Calculated properties

Y$_2$Re$_4$SiGeC$_2$ in #38; rev-vdW-DF2 (remark: doubtful: the cell and its end members may not have kept one structure); mixing energy relative to YRe$_2$SiC and YRe$_2$GeC in the Cmcm structure: -0.976 meV/atom